{"formula": "trigonal Al4P3Sb", "sg": "P3m1", "xc": "DFT (PBEsol)", "mean atomic volume [Å³ per atom]": 22}
{"formula": "rhombohedral Rb4MgP2", "sg": "R-3m", "xc": "DFT (PBEsol)", "mean atomic volume [Å³ per atom]": 40}
{"formula": "Ir4Pt2NiRhAl4", "sg": "I4mm", "xc": "r2SCAN meta-GGA", "mean atomic volume [Å³ per atom]": 14}
{"formula": "tetragonal Sc2CoIn", "sg": "P4/mmm", "case": "-1% biaxial strain in the (100) plane", "xc": "r2SCAN meta-GGA", "mean atomic volume [Å³ per atom]": 19}
{"formula": "orthorhombic W3TiC4", "sg": "Amm2", "xc": "r2SCAN meta-GGA", "mean atomic volume [Å³ per atom]": 10}
{"formula": "rhombohedral W2CoIr3", "sg": "R-3m", "xc": "r2SCAN meta-GGA", "remark": "not the ground state; doubtful", "mean atomic volume [Å³ per atom]": 15}
{"formula": "rhombohedral Ca2IrPt3", "sg": "R-3m", "xc": "HSE06 hybrid DFT", "mean atomic volume [Å³ per atom]": 18}
{"formula": "rhombohedral LuGaAl2S6", "sg": "R3m", "xc": "MACE-MPA-0+D3(BJ) (machine-learned potential)", "mean atomic volume [Å³ per atom]": 20}
{"formula": "Al3InS6", "sg": "Cm", "xc": "r²SCAN+D4", "mean atomic volume [Å³ per atom]": 25}
{"formula": "tetragonal HfPtAu2", "sg": "P4/mmm", "xc": "HSE12s", "mean atomic volume [Å³ per atom]": 18}
{"formula": "LaAuCuGa", "sg": "R3m", "xc": "SG4", "mean atomic volume [Å³ per atom]": 20}
{"formula": "monoclinic Ag6In", "sg": "C2/m", "xc": "vdW-DF2", "mean atomic volume [Å³ per atom]": 21}
{"formula": "ZrCu3S4", "sg": "P-43m", "xc": "HSE06 hybrid DFT", "mean atomic volume [Å³ per atom]": 23}
{"formula": "orthorhombic Ca2PtO4", "sg": "Imma", "xc": "PET-MAD-S 1.6 (machine-learned potential)", "mean atomic volume [Å³ per atom]": 14}
{"formula": "monoclinic BaSrSn4As4", "sg": "P2/m", "xc": "r²SCAN+rVV10", "mean atomic volume [Å³ per atom]": 28}
{"formula": "Zn6TiO8", "sg": "Fm-3m", "case": "-1.5% uniaxial strain along [111]", "xc": "WC", "mean atomic volume [Å³ per atom]": 10}